DFT results

Compound & Space group & Theory & Remark & Mixing enthalpy with respect to P6̄2m CsVF₄ and P6̄2m CsCrF₄ [meV per atom] \\
\hline
Cs3VCr2F12 & Amm2 & GGA-PBE & doubtful: it includes the strain energy of another functional's geometry & 1.187 \\